Simulation summary

DFT (r2SCAN) predicts that a (110)-oriented TlBH4 surface (No. 216) has a γ_surf of 0.18 J m-2.
DFT (r2SCAN) gives the (20-21) surface of CaCd2As2 (P-3m1) a γ_surf of 0.61 J m-2.
DFT (r2SCAN) gives a (010)-oriented SrLaZnRuO6 surface (No. 4) (remark: may be polar) a γ_surf of 1.29 J m-2.
DFT (r2SCAN) gives a (010)-oriented surface of parsonsite (Pb2UO2(PO4)2) a γ_surf of 0.35 J m-2.
DFT (r2SCAN) gives the (110) surface of Heusler Co2MnSb (Fm-3m) a γ_surf of 1.60 J m-2.
r2SCAN+rVV10 gives a (121)-oriented MgBeSn2As4 surface (No. 82) a γ_surf of 0.86 J m-2.
DFT (r2SCAN) gives a (010)-oriented GaAl2P3 surface (No. 44) a γ_surf of 0.96 J m-2.
DFT-PBEsol predicts that a (321)-oriented Ru3Ge7 surface (No. 229) has a γ_surf of 1.49 J m-2.
r2SCAN+rVV10 predicts that a (110)-oriented rocksalt SnSe surface (No. 225) has a γ_surf of 0.36 J m-2.
r2SCAN+rVV10 gives a (116)-oriented chalcopyrite ZnSnAs2 surface a γ_surf of 0.87 J m-2.
DFT (r2SCAN) predicts that the (10-2) surface of Zn3O(SO4)2 (P21/m) has a γ_surf of 0.56 J m-2.
DFT (r2SCAN) predicts that the (001) surface of KY(TeO3)2 (Pnma) has a γ_surf of 0.40 J m-2.
DFT (r2SCAN) gives the (101) surface of Ti8ON3 (Cmmm) a γ_surf of 2.31 J m-2.
DFT (r2SCAN) predicts that a (132)-oriented Dy3CuO surface (No. 63) has a γ_surf of 1.18 J m-2.
r2SCAN+rVV10 gives a (10-1)-oriented BaP2 surface (No. 14) a γ_surf of 0.74 J m-2.
DFT (r2SCAN) gives the (101) surface of Y5Ga2O2 (Imma) a γ_surf of 1.06 J m-2.
DFT (r2SCAN) gives the (011) surface of BaH(OH) (Pnma) a γ_surf of 0.39 J m-2.
DFT (r2SCAN) gives the (121) surface of Sc4GeTe3 (P2/c) a γ_surf of 0.53 J m-2.
DFT (r2SCAN) gives a (112)-oriented Pt3Si4 surface (No. 12) (remark: perhaps lowered by a distortion) a γ_surf of 1.07 J m-2.
DFT (r2SCAN) gives a (121)-oriented Ta2SbO6F surface (No. 74) a γ_surf of 0.29 J m-2.
r2SCAN+rVV10 predicts that a (100)-oriented Si2BAs surface (No. 122) has a γ_surf of 1.74 J m-2.
DFT (r2SCAN) gives a (120)-oriented CoGa surface (No. 4) a γ_surf of 1.58 J m-2.
r2SCAN+rVV10 predicts that a (100)-oriented AgPtPS2 surface (No. 14) has a γ_surf of 0.23 J m-2.
DFT (r2SCAN) predicts that a (010)-oriented NaGaO2 surface (No. 33) has a γ_surf of 1.25 J m-2.
DFT (r2SCAN) gives a (100)-oriented Ta2Ni3Se8 surface (No. 55) (non-spin-polarized) a γ_surf of 0.20 J m-2.
r2SCAN+U gives a (211)-oriented CuGa5O8 surface (No. 216) a γ_surf of 1.23 J m-2.
DFT (r2SCAN) predicts that a (100)-oriented K3Nb(O2)4 surface (No. 121) (remark: may be polar) has a γ_surf of 0.55 J m-2.
DFT (r2SCAN) gives a (20-23)-oriented DyFe4Be surface (No. 191) a γ_surf of 2.14 J m-2.
DFT (r2SCAN) gives a (11-20)-oriented Nb5Ge3B surface (No. 193) a γ_surf of 2.11 J m-2.
DFT (r2SCAN) gives a (11-21)-oriented AuPb surface (No. 194) a γ_surf of 0.60 J m-2.
DFT (r2SCAN) gives a (112)-oriented Nb2CuSi2 surface (No. 71) a γ_surf of 1.93 J m-2.
DFT (r2SCAN) gives a (211)-oriented USi3 surface (No. 221) a γ_surf of 1.47 J m-2.